Simulation summary

At the LDA on r2SCAN+rVV10 geometries level, an unsupported 5-cation-layer Hf0.5Zr0.5O2 (011) slab cleaved from the monoclinic P21/c phase (clean surfaces, Hf and Zr occupying alternate lattice planes) (remark: not checked against measurements) shows a surface energy σ (mean of both faces) of 1.9 J/m2, a relative energy with the bulk monoclinic (P21/c) phase set to zero of 910.5 meV per cation and an absolute vacuum-level difference between the two surfaces of 0.37 eV.
At the a collision-limit estimate on ωB97M-V//PBE0-D3(BJ) level, the gas-phase reaction InMe2Br → InMeBr + Me (remark: not checked against measurements) shows a log10 of the upper limit to the high-pressure-limit rate constant (s⁻¹) at 200 °C of -10.8, a log10 of the upper limit to the high-pressure-limit rate constant (s⁻¹) at 300 °C of -5.7 and a log10 of the upper limit to the high-pressure-limit rate constant (s⁻¹) at 400 °C of -2.2.